Within PET-OMAD-S (machine-learned potential), CsK3Br4 (space group Pm-3m) is found to have a ΔE$_{f}$ of -1.8 eV atom⁻¹.